- Al(C2H5)3* on Al/Sc-terminated Al3Sc(111) precovered with 5.2 I*/nm², 1.16 nm² cell: rev-vdW-DF2 (remark: this method missed its lab check on clean surfaces; it binds differently on the clean surface) change in adsorption energy from the clean surface (positive if weaker) 0.71 eV
- loss of one I atom from adsorbed SiF2I2 to the surface, forming SiF2I* and I*, on Si-terminated Mo5Si3(110): rev-vdW-DF2 (remark: not checked against measurements) reaction energy (each species adsorbed separately) -1.90 eV
- cubic nickel monoaluminide (NiAl) in Pm-3m, no. 221, under a constant hydrostatic pressure of 4 GPa, in shear on (110) along [001], other stresses relaxed, stress and strain counted from the hydrostatic state: r²SCAN distance between the Ni-Al neighbours that the load stretches most (at 17.5% shear strain) 2.722 Å
- hydroxylated α-cristobalite SiO2(101) with 4.9 single silanols per nm², reaction O-SbCl2* + H2O + H2O → O-SbCl(OH)* + HCl + H2O (co-reactant's ligand exchange; following O-H* + SbCl3 → O-SbCl2* + HCl; the grafted Sb is bonded to one O of the surface), 1.63 nm² cell: RPBE//r2SCAN+rVV10 (remark: r2SCAN+rVV10 missed its lab check on barriers; the saddle may be that of another motion) activation barrier (from the adsorbed state) 0.76 eV, transition-state energy (relative to the separated reactants) 0.11 eV, reverse barrier (from an intermediate) 0.38 eV, overall barrier (largest rise from any state to a later one, desorption included) 1.16 eV
- H interstitial in amorphous SnO2: HISS (remark: a learned potential made the glass; not checked against measurements; some of its traps are shallow in r2SCAN, and may ionise in a larger cell) standard deviation over sites of the transition level (+1/-1) 0.30 eV, standard deviation over sites of the transition level (+1/-1, after any downhill hop at each charge) 0.32 eV
- monoclinic ZrO2(001) hydroxylated to 7.5 bridged OH groups/nm², N atom (in C7H11HfN; bonded to 2 C and Hf, and to Zr of the surface) of the adsorbed product of the step O-H* + O-Hf(C5H5)(NMe2)2* → (O)2Hf(C5H5)(NMe2)* + HNMe2 (earlier: HfCp(NMe2)3 binds at O-H and loses NMe2 as HNMe2), coverage 0.93 per nm²: r2SCAN ΔSCF on r2SCAN+rVV10 geometries (remark: its lab check passed, but had no case like this; the product may have lower forms) core-level N 1s binding energy (from the vacuum level of the adsorbate-free surface, calibrated to one measured line) 402.84 eV
- an extra La atom in amorphous In2O3, Fermi level at mid-gap: r2SCAN+rVV10 on r2SCAN geometries (remark: not checked against measurements; a learned potential made the glass) most stable charge state 3 e
- Ge(110), with one H on each top Ge atom, etch step (*Ge)(*GeH)GeF2 + H2O(g) → (*GeH)GeF2(OH) + *GeH (H2O breaking the Ge-Ge back bond; once the site has reacted with 1 HF), 1.36 nm² cell: rev-vdW-DF2//r2SCAN+rVV10 (remark: r2SCAN+rVV10 missed its lab check on barriers; a higher saddle may lie on the way; the saddle covers only part of the step) activation barrier (from the adsorbed state) 0.83 eV, transition-state energy (relative to the separated reactants) 0.61 eV, reverse barrier 0.81 eV, overall barrier (largest rise from any state to a later one) 0.83 eV
- amorphous InGaZnO4 with one added Mn atom, mean over cells' lowest sites: r2SCAN+rVV10 on r2SCAN geometries (remark: not checked against measurements; a learned potential made the glass) transition level above valence band (+4/+3) 0.36 eV
- romarchite (tin(II) oxide), potassium at the tin position neighboring a hydrogen interstitial defect, charge 0, C1 but nearly Cs symmetry, local vibrational mode: the 2nd highest of 3, a bend or wag of H across its bond to O: PBEsol at r2SCAN's lattice (remark: the structure may be metastable in r2SCAN) harmonic wavenumber 985 cm-1
- amorphous HfO2 on amorphous InGaZnO4, O atom (bonded to 1 Ga at 1.79 Å, 1 Zn at 1.95 Å and 1 In at 2.23 Å; 2.7 Å from the defect's centre; 5.0 Å into the amorphous InGaZnO4 from the interface) at an O vacancy (charge +2; 6.3 Å into the amorphous InGaZnO4 from the interface) in a stack: r2SCAN ΔSCF on HSE06 geometries (remark: atoms' shifts narrowly missed their lab check; one small model of the interface; includes a wider rearrangement of the stack; atoms move off their sites) core-level O 1s binding-energy shift (relative to the mean line inside the amorphous InGaZnO4 without the defect) 0.07 eV
- bulk crystalline Cr(C4H6)(CO)4, C4H6 written in SMILES as C=CC=C, molecular crystal, space group P-1, 2 formula units per primitive cell: rev-vdW-DF2 mean Cr-C bond length 2.055 Å, shortest intermolecular O-H contact 2.42 Å, shortest intermolecular O-C contact 3.08 Å, shortest intermolecular C-H contact 2.86 Å, shortest intermolecular Cr-O contact 3.91 Å
- In on Ir's site in amorphous Ir45Ta55, mean over sites: PBEsol on r2SCAN geometries (remark: not checked against measurements; a learned potential made the glass; some hops end in hardly any well; only 2 sites gave a value; sites were chosen for an easy hop of the host's atom) barrier to hop into a neighbouring Ir vacancy 0.47 eV
- indium gallium zinc oxide (InGaZnO4), primary knock-on oxygen atom, layered, Ga/Zn-ordered structure, axes b < a < c, bonded to 2 Ga and 2 Zn, 182-atom cell at 0 K, kicked about 3° off the line of one of its bonds, towards that neighbour, 3° from pointing at a bonded neighbour, 82° from the c axis, on a line that passes 0.1 Å from the Ga atom 1.9 Å ahead, one trajectory after a recoil of 35.7 eV: r2SCAN molecular dynamics (remark: may be off, as a trajectory didn't conserve energy well) potential energy over the perfect crystal's (at 312.73 fs) 15.34 eV, potential energy over the perfect crystal's (at 470.23 fs) 13.90 eV, potential energy over the perfect crystal's (at 702.72 fs) 10.73 eV
- In-Ga-Zn oxide (amorphous, 1:3:6 metal atomic ratio), O atom (neighbours Ga at 1.80 Å (which has 4 O), Zn at 1.89 Å (4 O), Zn at 1.95 Å (4 O)), defect-free, quenched sample 8, 1 eV broadening, energy scale calibrated to ZnO's measured peak: LAK with a full core hole on r2SCAN geometries (remark: such values missed their lab check; a learned potential made the glass) peak energy of the O K-edge absorption (5th of 5 peaks) 546.0 eV
- amorphous Ga-Zn oxide (Ga:Zn = 1:1), Zn atom (bonded to 4 O; 3.03 Å from the defect) at an O vacancy (charge 0; the missing O was bonded to 4 Zn; nearest metals Zn at 1.8 Å, Zn at 1.8 Å, Zn at 1.9 Å, Zn at 3.0 Å and Ga at 3.3 Å): HSE06 on r2SCAN geometries (remark: such values missed their lab check; a learned potential made the glass) quadrupole coupling C_Q of ⁶⁷Zn -35.1 MHz
- Cu on the Si site at the tetragonal MoSi2(110)‖bcc Ta(110) coincidence interface, one solute atom per 1.06 nm², matched at 3:7 surface cells, rotated by 24.7°, Ta strained by 1.4% and -3.1%: GGA-PBEsol (remark: the same calculation in r2SCAN missed its lab check; an idealized interface, with no sites tried inside the Ta; the conductor would break within itself first) Rice-Wang change in the work of separation per solute atom (negative if embrittling) (solute on the Ta fracture surface) 0.34 eV
- Cd-doped wurtzite ZnS with Cd on 50% of cation sites, stress-free, one quasi-random Zn24Cd24S48 cell: r2SCAN+rVV10 (remark: not checked against measurements) lattice constant a 3.963 Å, lattice constant c 6.476 Å
- one Sc atom on free-standing monolayer 1T-PtS2 with one S vacancy in the upper face, where it lands from above: r2SCAN+rVV10 (remark: this method missed its lab check) height above the sheet's mid-plane 1.40 Å
- WC in P-6m2, In on W's site: PBEsol on r2SCAN geometries (remark: not checked against measurements) solution energy (against bulk In and bulk W) 5.95 eV
- cubic (B1) Al0.75Sc0.25N with 2.08% cation-site Ca and 2.08% anion-site O substitution, stress-free, one quasi-random Al35Sc12CaN47O cell: HSE06 on r2SCAN+rVV10 geometries (remark: this method missed its lab check) computed band gap (counting any defect levels) 2.96 eV
- amorphous Ga-Zn oxide (Ga:Zn = 1:2), Zn atom (bonded to 4 O; 3.91 Å from the defect) at an O vacancy holding one H (charge +1; as H on metal; the missing O was bonded to 4 Zn; nearest metals Zn at 1.7 Å, Zn at 2.0 Å, Zn at 2.2 Å, Zn at 2.7 Å and Zn at 3.2 Å): r²SCAN (remark: such values missed their lab check; a learned potential made the glass) quadrupole coupling C_Q of ⁶⁷Zn 24.9 MHz, field-gradient asymmetry η 0.76
- H2O2-induced oxidation in water of the Ge–Si linkage in a GeH2(SiH3)–SiH3 cluster representing SiGe, no further explicit waters, etchant at 1 mol/L, one-step oxidation: ωB97M-V/SMD//B3LYP-D4 (remark: this method missed its lab check; ωB97M-V's barriers for Ge and SiGe are far above those from measured etch rates) gas-phase electronic part of the Gibbs energy barrier at 25 °C 173.1 kJ/mol, continuum solvation part of the Gibbs energy barrier at 25 °C -58.2 kJ/mol, zero-point part of the Gibbs energy barrier at 25 °C 6.1 kJ/mol, thermal enthalpy part of the Gibbs energy barrier at 25 °C -0.1 kJ/mol, entropic (-TΔS) part of the Gibbs energy barrier at 25 °C 38.1 kJ/mol
- an N vacancy near the interface of SiO2 on the polar faces of Al0.25Ga0.75N, 5.8 Å into the Al0.25Ga0.75N from interface 2, the N face, (000-1), of Al0.25Ga0.75N against SiO2, at a site bonded to 2 Al + 2 Ga, Fermi level at the VBM of Al0.25Ga0.75N, against N2 molecules: HISS (remark: one site in one model; includes a wider rearrangement of the stack; not checked against measurements) formation energy (charge +2) 0.43 eV, formation energy (charge +1) 1.59 eV, formation energy (charge 0) 5.43 eV, formation energy (charge -1) 9.40 eV
- TaN in Fm-3m, free-standing 0.64 nm thick (111) film, 5 atomic layers, both faces Ta-terminated, 300 K, current along [1-21]: RPBE on rescaled r2SCAN geometries (remark: not checked against measurements) ballistic conductance per width (Fermi level shifted by -0.2 eV) 4.51 G₀/nm, ballistic conductance per width (Fermi level shifted by -0.1 eV) 4.87 G₀/nm, ballistic conductance per width (Fermi level shifted by +0.1 eV) 7.15 G₀/nm, ballistic conductance per width (Fermi level shifted by +0.2 eV) 7.67 G₀/nm
- cubic cobalt disilicide (CoSi2) in Fm-3m, no. 225, added Cu atom, having taken the site of one Co, which it pushed off: r²SCAN relaxation volume (192-site supercell) 6.5 Å³, distance from the defect atom to the nearest Si atom 2.39 Å, Bader charge of the Cu defect atom -0.73 e
- Ru(0001)-(2×2) with 0.25 ML of O in hcp sites, surface Ru atom (bonded to 9 Ru, and to Br and Ti of the adsorbate; 1.2 Å below the adsorbate-free surface's top heavy atom; one of 2 alike) beside reacted TiBr4 (split into Br3Ti (on O and Ru) and Br (on Ru)), coverage 0.99 per nm²: r2SCAN on r2SCAN+rVV10 geometries (remark: other products may be lower) Bader charge of Ru (ground state) 0.05 e, Bader charge of Ru (with the core hole, counting its charge) -0.23 e
- cyclo[CH(SiCl3)CHCHCHCH]* → (Cp)* + SiCl3* step on an Si-terminated ZrSi2(021) slab in the c < a < b setting: r2SCAN+rVV10//rev-vdW-DF2 (remark: the same calculation in rev-vdW-DF2 missed its lab check) activation barrier from the adsorbed reactant 2.06 eV, energy of the transition state relative to the gas-phase reactant 0.38 eV
- the aqueous equilibrium [Co(C2O4)(H2O)4]⁺ ⇌ [Co(C2O4)(OH)(H2O)3] + H⁺, ligand, in any protonation state: oxalate: r2SCAN-D4/SMD//B3LYP-D4 with no outer waters and a literature proton hydration energy (remark: the same calculation in ωB97M-V/SMD missed its lab check; the method's mean absolute error on like measurements is 4.0 log units) pKa at 25 °C -0.5
- 3C-gallium monophosphide, oxygen at the phosphorus position neighboring tellurium at the phosphorus position, charge +1, spin 1/2, about C1 symmetry, nucleus: O with 3 Ga at 1.95 to 2.02 Å, part of the defect, 2.93 Å from the atom with the most spin: HSE06 (remark: this charge is never the stable one) net p spin on the atom (in its PAW sphere) 0.026 electrons
- sphalerite-type cadmium(II) telluride, niobium at the cadmium position, with the pure elements as reservoirs: r2SCAN+rVV10 with HSE06 band edges (remark: not checked against measurements) formation energy with Fermi level in mid gap 1.59 eV, most stable charge with Fermi level in mid gap 1 e
- dissociation of adsorbed O3 into adsorbed O2 and O on O-precovered Ir(211) (9.1 O atoms per nm²), 1.09 nm² cell: rev-vdW-DF2 (remark: not checked against measurements; the layer rearranges into a higher form than its reference, and a lower one may exist; an adsorbed state may be short-lived; it may split as it lands; the layer has a lower arrangement that the search missed; the search may have missed a lower arrangement of the layer) reaction energy (each species adsorbed separately) -2.39 eV